With r²SCAN, we obtain for CoMnBaP2(1 0 0) (I-4m2, no. 119) (7.6-Å-thick slab) (remark: doubtful) a mean distance to the nearest neighbour of 2.416 Å, a distance between the film's outermost nuclei of 6.553 Å and a shortest distance between two atoms of 2.129 Å.
Calculations on a free-standing 2D crystal of MoWSSe3 (P21/m, no. 11) (2 layers thick) with r2SCAN+D3(BJ) yield a mean distance to the nearest neighbour of 2.464 Å, a height between the outermost atoms of 9.785 Å and a mean spacing of the layers of 6.443 Å.
With r²SCAN, we obtain for CuCN2(1 0 0) (Cmcm, no. 63) (7.4-Å-thick slab) a mean distance to the nearest neighbour of 1.435 Å, a distance between the film's outermost nuclei of 5.861 Å and a shortest distance between two atoms of 1.229 Å.
Calculations on MoWLa2C3(0 1 0) (Cm, no. 8) (6.8-Å-thick slab) with r²SCAN yield a mean distance to the nearest neighbour of 2.153 Å, a distance between the film's outermost nuclei of 5.319 Å and a shortest distance between two atoms of 1.973 Å.